Calculated properties

According to PBEsol + Landauer transport, the Σ75 52.2° asymmetric (3 -4 0)/(2 -11 10) GB in fcc Cu with segregated N (lowest-energy structure located, 8.34 solutes per nm²) (remark: the same calculation in r2SCAN missed its lab check on pure metals' clean boundaries; the solute changed the boundary's structure; a lower structure may exist) has a specific resistance added to the clean boundary's of 0.842 fΩ m², a specific resistance of 1.04 fΩ m², a mean electron reflection probability of 54.8 % and a Landauer conductance per area of 0.5283 ×10¹⁵ S/m².